{"formula": "melilite-type Be₂LiNa₂F₇", "xc": "r2SCAN, of the electrons alone, at long wavelengths", "refractive index": 1.334, "birefringence": 0.003}
{"formula": "TiPtSb", "sg": "F-43m", "xc": "r2SCAN+rVV10", "energy of formation [eV per atom]": -0.72}